First-principles data

Crystal & Space group & Case & Method & Work function [eV] \\
\hline
Mg$_{4}$Ag$_{5}$Zn & - & (110)-oriented film, about 9 Å thick, with Cd for the outermost Mg & PBEsol & 4.53 \\
Sc4RuZnGa2 & R-3m & (10-10) surface, 6.7 Å film & r²SCAN+SOC & 3.52 \\
(001) Sc$_{8}$Hf$_{2}$Zr surface & #2 & 13.7 Å film & HSE06 & 3.16 \\
V3Cr2 & I4/mmm & (001) surface, 7.3 Å film & BEEF-vdW & 4.06 \\
ZrWSi & - & (001)-oriented film, about 8 Å thick (on the ordered crystal's own axes) & MS1 & 4.10 \\
Hf3RhCu2 & - & (110) film, about 9 Å thick ({110} on the underlying cubic axes), with Au for the outermost Cu & HSE03 & 4.15 \\
ScHf$_{2}$Zn$_{9}$ & - & (100)-oriented film, about 8 Å thick (on the ordered crystal's own axes), with Hg for the outermost Zn & r2SCAN & 4.31 \\
(101) Mg$_{2}$Sn$_{5}$ surface & #127 & 7.7 Å film & PBEsol & 3.92 \\
(111) Ca$_{8}$Rh surface & #225 & 6.4 Å film & r²SCAN+SOC & 2.78 \\
(10$\bar{1}$1) Pd$_{7}$Ag$_{6}$ surface & #166 & 4.4 Å film & PBEsol & 4.75 \\
(010) Ca$_{2}$Pt$_{2}$Cd surface & #71 & 11.6 Å film & PBEsol & 3.48 \\
(11$\bar{2}$0) BaIrNiZn surface & #160 & 8.5 Å film & r²SCAN+rVV10 & 3.34 \\